DFT results

| crystal | space group | system | method | partial charge on lithium from Bader analysis [e] | atomic magnetic moment of lithium [μ_B] | relaxation volume [Å³] | shortest Li-N interatomic distance [angstrom] | shortest Li-Ta interatomic distance [angstrom] |
|---|---|---|---|---|---|---|---|---|
| TaN | P-62m | Li on Ta's site, the lowest of the inequivalent sites | r2SCAN | 0.89 | 0 | -2.8 | 2.20 | 2.84 |